Simulation summary

rock-salt rubidium bromide, neutral interstitial Li (Liᵢ), cell size N_atoms = 32 by rSCAN (remark: doubtful: the moment doesn't fit the electron count, so bands are partly filled on this k-mesh) -> total spin moment ms of the cell 0.632 μ_B, maximum local spin moment 0.003 μ_B
ZrVF6 (I4/mmm), neutral Zr-on-V antisite, 32-atom cell, from the pure elements by r2SCAN+rVV10 -> E_f 1.12 eV
ordered In₀.₅Al₀.₅Sb (R3m), (112̄0) slab, 8.9-Å-thick slab by DFT (LDA) -> average nearest-neighbour interatomic distance 2.684 Å, height difference between the highest and lowest nuclei in the film 7.553 Å, shortest nearest-neighbor distance 2.643 Å
ordered W₀.₅Mo₀.₅, (100) slab, thickness ≈ 8 Å by DFT-PBE -> electronic density of states near the Fermi level (within about 0.2 eV) 1.345 states/eV per atom